Q: What does LDA on r2SCAN+rVV10 geometries give for an unsupported 8-cation-layer (011) slab cleaved from ferroelectric o-Hf0.5Zr0.5O2 (Pca21) (polar axis c, Hf and Zr in alternate planes, with 4 H2O taken up on each face and 1 × (H⁺ taken off on the positive face and H⁺ added on the negative face) per 37 Å² cell) (remark: not checked against measurements; some molecules are loosely bound and turn easily; sensitive to the arrangement of H)?
A: The vacuum level offset ΔE_vac (positive polar face minus negative polar face) is 1.18 eV.

Task: estimate the PBEsol on r2SCAN+rVV10 geometries result for a free-standing (011) film of 8 cation layers cut from polar orthorhombic (Pca21) HfO2 (polar axis c, 1×2 cell, with 1 × (OH⁻ added on the positive face and H⁺ added on the negative face) per 74 Å² cell) (remark: not checked against measurements; sensitive to the arrangement of H).
Answer: vacuum level offset ΔE_vac (positive polar face minus negative polar face) -0.48 eV

Q: What does r2SCAN on r2SCAN+rVV10 geometries give for a free-standing (011) film of 8 cation layers cut from polar orthorhombic (Pca21) ZrO2 (polar axis c, with 1 × (Cl⁻ added on the positive face and H⁺ added on the negative face) per 38 Å² cell) (remark: not checked against measurements; sensitive to the arrangement of H)?
A: The vacuum level offset ΔE_vac (positive polar face minus negative polar face) is 2.64 eV.

Task: estimate the r2SCAN on r2SCAN+rVV10 geometries result for a (0001)-cut slab of B4 (wurtzite, P63mc) ZnO with 2 cationic layers and vacuum on both sides (2×2 cell, with 2 × (F⁻ added on the positive face and H⁺ added on the negative face) per 36 Å² cell) (remark: not checked against measurements; sensitive to the arrangement of H).
Answer: vacuum level offset ΔE_vac (positive polar face minus negative polar face) 1.64 eV